Computed values

SrGaAlS4 in P4/nbm, on the lattice of SrGaAlSe4 by r2SCAN meta-GGA → average nearest-neighbor distance 2.433 Å, average distance from the S site to its 2 nearest neighbors 2.310 Å